First-principles data

* P21/c Hf0.5Zr0.5O2 with 6.25% of the cations replaced by Si, in-plane cell vectors of the polar phase's (001) plane scaled by +3% biaxial strain, own orientation of lowest energy, one special quasi-random Hf15Zr15Si2O64 cell: r²SCAN+rVV10 volumetric mass density 7.517 g/cm^3, effective polar optical phonon frequency 342 cm⁻¹
* wurtzite Al0.75Sc0.25N with Mg on 8.33% of the cation sites and Zr on 8.33% of the cation sites, stress-free, one quasi-random Al28Sc12Zr4Mg4N48 cell: r²SCAN+rVV10 volumetric mass density 3.566 g/cm^3, effective polar optical phonon frequency in the plane normal to c 599 cm⁻¹, effective polar phonon frequency along c 465 cm⁻¹
* P21/c ZrO2 with 6.25% of the cations replaced by Ge, in-plane cell vectors of the polar phase's (111) plane scaled by -2% biaxial strain, own orientation of lowest energy, one special quasi-random Zr30Ge2O64 cell: r²SCAN+rVV10 (remark: the monoclinic phase is strongly distorted) volumetric mass density 5.857 g/cm^3, effective polar optical phonon frequency 321 cm⁻¹
* monoclinic (P21/c) ZrO2 with Sb on 18.8% of the cation sites and compensating vacancies on 4.69% of the O sites, stress-free, one quasi-random Zr26Sb6O61 cell: r²SCAN+rVV10 volumetric mass density 5.840 g/cm^3, effective polar optical phonon frequency 312 cm⁻¹
* solid Ba(C5Me5)2(C4H13N3) (C4H13N3 has SMILES NCCNCCN), molecular crystal, C2/c, Z = 4 (primitive cell), ordered model of the disordered structure: rev-vdW-DF2 mass per unit volume 1.373 g/cm^3, lattice repeat distance along the unique axis 19.990 Å
* P21/c monoclinic phase of Hf0.5Zr0.5O2 with La dopants at 6.25% of cation sites and charge-neutralizing O vacancies at 1.56% of sites, in-plane cell vectors of the polar phase's (001) plane scaled by -3% biaxial strain, own orientation of lowest energy, one special quasi-random Hf15Zr15La2O63 cell: r²SCAN+rVV10 volumetric mass density 8.208 g/cm^3, effective polar optical phonon frequency 356 cm⁻¹
* solid Li2(hmds)2(C4H10O)2 (C4H10O has SMILES CCOCC), crystal of discrete molecules packed in P-4n2, 2 f.u. in the primitive cell: rev-vdW-DF2 mass per unit volume 1.033 g/cm^3, lattice constant a 9.641 Å, lattice constant c 16.707 Å
* tetragonal (P42/nmc) HfO2:Zn with Zn at a cation-site fraction of 9.38% and compensating V_O at an O-site fraction of 4.69%, σ = 0, single SQS configuration, Hf29Zn3O61: r²SCAN+rVV10 (remark: the tetragonal cell is distorted, and is tetragonal only on average) volumetric mass density 10.067 g/cm^3, effective polar optical phonon frequency 277 cm⁻¹
* tetragonal (P42/nmc) Hf0.5Zr0.5O2 with B on 12.5% of the cation sites and compensating vacancies on 3.12% of the O sites, stress-free, one quasi-random Hf14Zr14B4O62 cell: r²SCAN+rVV10 (remark: the tetragonal cell is distorted, and is tetragonal only on average) volumetric mass density 7.669 g/cm^3
* HfO2 in the polar orthorhombic Pca2_1 structure doped with Si at 6.25% of cation sites and containing uncompensated O vacancies at 1.56% of O sites, σ = 0, single SQS configuration, Hf30Si2O63: r²SCAN+rVV10 volumetric mass density 10.183 g/cm^3, effective polar optical phonon frequency 301 cm⁻¹
* o-HfO2 (Pca2₁, polar) with 1.56% of O sites vacant and uncompensated, fully relaxed Hf32O63 supercell: r²SCAN+rVV10 volumetric mass density 10.559 g/cm^3, effective polar optical phonon frequency 314 cm⁻¹
* monoclinic Hf0.5Zr0.5O2, space group P21/c, in-plane cell vectors of the polar phase's (001) plane scaled by -2% biaxial strain, own orientation of lowest energy, one special quasi-random Hf16Zr16O64 cell: r²SCAN+rVV10 volumetric mass density 8.237 g/cm^3, effective polar optical phonon frequency 367 cm⁻¹
* wurtzite ZnO with Ca on 41.7% of the cation sites, stress-free, one quasi-random Zn28Ca20O48 cell: r²SCAN+rVV10 volumetric mass density 4.345 g/cm^3, effective polar optical phonon frequency in the plane normal to c 379 cm⁻¹, effective polar phonon frequency along c 278 cm⁻¹
* Os(acac)3 in the solid state, hypothetical P21/c molecular crystal with the packing of its Ru counterpart, primitive cell with Z = 4, disorder represented by an ordered model: rev-vdW-DF2 mass per unit volume 2.007 g/cm^3, lattice repeat distance along the unique axis 7.427 Å
* P21/c monoclinic phase of ZrO2 with Er dopants at 6.25% of cation sites and charge-neutralizing O vacancies at 1.56% of sites, in-plane cell vectors of the polar phase's (111) plane scaled by +2% biaxial strain, own orientation of lowest energy, one special quasi-random Zr30Er2O63 cell: r²SCAN+rVV10 volumetric mass density 6.172 g/cm^3, effective polar optical phonon frequency 337 cm⁻¹
* Sc-doped wurtzite AlN with Sc on 33.3% of cation sites, confined to alternate (0001) planes, fully relaxed Al32Sc16N48 supercell: r²SCAN+rVV10 volumetric mass density 3.363 g/cm^3, effective polar optical phonon frequency in the plane normal to c 609 cm⁻¹, effective polar phonon frequency along c 533 cm⁻¹
* W [Im-3m], hydrogen atoms inserted at random interstitial positions, 12.0 for every 100 atomic sites of the perfect crystal: DFT (PBEsol) crystallographic density Dx 19.2 g/cm^3, (V − V_perfect)/V_perfect at equal number of lattice sites (uncertainty ≥ 0.5 pp) 2.2 %
* P21/c monoclinic phase of HfO2 with Ba dopants at 3.12% of cation sites and charge-neutralizing O vacancies at 1.56% of sites, in-plane cell vectors of the polar phase's (111) plane scaled by +3% biaxial strain, own orientation of lowest energy, one special quasi-random Hf31BaO63 cell: r²SCAN+rVV10 volumetric mass density 10.222 g/cm^3, effective polar optical phonon frequency 329 cm⁻¹
* La-substituted polar orthorhombic HfO2 with La on 6.25% of cation sites and 1.56% of the O sites vacant to compensate it, (001) epitaxial film, +1% biaxial strain, alloy modeled by one Hf30La2O63 SQS: r²SCAN+rVV10 volumetric mass density 10.059 g/cm^3, effective polar optical phonon frequency 286 cm⁻¹
* Hf0.25Zr0.75O2 in the monoclinic P21/c structure with 3.12% O-site vacancies, uncompensated, σ = 0, single SQS configuration, Zr24Hf8O62: r²SCAN+rVV10 volumetric mass density 6.884 g/cm^3, effective polar optical phonon frequency 354 cm⁻¹
* solid Hf(C5Me5)(CH6B)3 (CH6B has SMILES [BH3-]C), molecular crystal, space group P43, 4 formula units per primitive cell, hypothetical packing copied from the Zr analogue: rev-vdW-DF2 mass per unit volume 1.562 g/cm^3, lattice constant a 7.770 Å, lattice constant c 28.203 Å
* TiC [Fm-3m], randomly placed Si atoms on Ti sites, 5.8 per 100 lattice sites, or 12% of the Ti sites: DFT (PBEsol) crystallographic density Dx 4.90 g/cm^3, (V − V_perfect)/V_perfect at equal number of lattice sites (uncertainty ≥ 0.5 pp) -1.7 %
* P21/c monoclinic phase of ZrO2 with Zn dopants at 3.12% of cation sites and charge-neutralizing O vacancies at 1.56% of sites, in-plane cell vectors of the polar phase's (001) plane scaled by 0% biaxial strain, own orientation of lowest energy, one special quasi-random Zr31ZnO63 cell: r²SCAN+rVV10 volumetric mass density 5.825 g/cm^3, effective polar optical phonon frequency 348 cm⁻¹
* tetragonal Hf0.5Zr0.5O2:C (P42/nmc, C at 6.25% of cations), σ = 0, single SQS configuration, Hf15Zr15C2O64: r²SCAN+rVV10 (remark: the tetragonal cell is distorted, and is tetragonal only on average) volumetric mass density 7.896 g/cm^3, effective polar optical phonon frequency 269 cm⁻¹
* germanium-doped tetragonal Hf0.5Zr0.5O2 (P42/nmc) with 6.25% of cation sites taken by Ge and 1.56% of O sites empty without charge compensation, σ = 0, single SQS configuration, Hf15Zr15Ge2O63: r²SCAN+rVV10 (remark: the tetragonal cell is distorted, and is tetragonal only on average) volumetric mass density 8.102 g/cm^3, effective polar optical phonon frequency 213 cm⁻¹
* solid Al(C4H11N)(Me)Cl2 (C4H11N has SMILES CC(C)(C)N), molecular crystal, P212121, Z = 4 (primitive cell): rev-vdW-DF2 mass per unit volume 1.307 g/cm^3, minimum lattice parameter, min(a, b, c) 6.171 Å, median of the three unit-cell edge lengths 10.151 Å, largest lattice constant 15.097 Å, lowest optical phonon frequency at q = 0 23 cm⁻¹
* orthorhombic Pca2_1 Hf0.5Zr0.5O2 with La and Si on 6.25% and 3.12% of the cation sites and compensating V_O on 1.56% of the O sites, σ = 0, single SQS configuration, Zr15Hf14La2SiO63: r²SCAN+rVV10 volumetric mass density 7.834 g/cm^3, effective polar optical phonon frequency 293 cm⁻¹
* Mg-substituted polar orthorhombic ZrO2 with Mg on 3.12% of cation sites and 1.56% of the O sites vacant to compensate it, (111) epitaxial film, +1% biaxial strain, alloy modeled by one Zr31MgO63 SQS: r²SCAN+rVV10 volumetric mass density 5.840 g/cm^3, effective polar optical phonon frequency 293 cm⁻¹
* t-ZrO2 (space group P42/nmc) co-doped with 3.12% La and 3.12% Ga on cation sites plus 1.56% compensating V_O per O site, σ = 0, single SQS configuration, Zr30LaGaO63: r²SCAN+rVV10 volumetric mass density 6.073 g/cm^3, effective polar optical phonon frequency 218 cm⁻¹
* tetragonal (P42/nmc) Hf0.5Zr0.5O2:Ca with Ca at a cation-site fraction of 3.12% and compensating V_O at an O-site fraction of 1.56%, in-plane cell vectors of the polar phase's (111) plane scaled by -2% biaxial strain, own orientation of lowest energy, one special quasi-random Zr16Hf15CaO63 cell: r²SCAN+rVV10 (remark: the tetragonal cell is distorted, and is tetragonal only on average) volumetric mass density 8.105 g/cm^3, effective polar optical phonon frequency 273 cm⁻¹
* Al3Nb intermetallic [I4/mmm], disorder due to antisite defects, D0₂₂ structure, long-range order parameter S = 0.50, with 1 for perfect order and 0 for a random alloy: DFT (PBEsol) (remark: a cell changed shape, which a film might not allow) crystallographic density Dx 4.45 g/cm^3, (V − V_perfect)/V_perfect at equal number of lattice sites (uncertainty ≥ 0.5 pp) 3.5 %
* wurtzite Al0.75Sc0.25N doped with O (6.25% of anion sites), charge-compensated by cation vacancies (2.08% of cation sites), (0001) epitaxial film, -2% biaxial strain, alloy modeled by one Al35Sc12N45O3 SQS: r²SCAN+rVV10 volumetric mass density 3.404 g/cm^3, effective polar optical phonon frequency in the plane normal to c 644 cm⁻¹, effective polar phonon frequency along c 546 cm⁻¹